DFT results

Formula; Case; Theory; Remark; Result
extra H atom at the dangling bond of a C atom bound to three Si atoms in the vicinity of the SiO2/4H-SiC(11-20) interface; site 0.9 Å into 4H-SiC from slab interface 2; DFT-HSE06; one site in one model; total spin magnetic moment (q = 0) 0.00 Bohr magnetons
SiO2 on Si(001); Si dangling bond (backed by three Si, a model of the Pb1 centre) with added CH3 near the interface, 0.7 Å into the Si from interface 2; DFT-HSE06; one site in one model; total spin magnetic moment (q = 0) 0.00 Bohr magnetons
near-interfacial V_O defect containing 2 added F atoms, a-SiO2 on a-InGaZnO4; within non-crystalline SiO2, 0.3 Å from interface no. 1; DFT-HSE06; one site in one model; total spin magnetic moment (q = +2) 0.00 Bohr magnetons